Computed values

With r2SCAN, we obtain for LaNa₂O₄Ti [P2/c] a mass per unit volume of 4.59 g/cm^3 and an E_coh per atom of 5.46 eV per atom.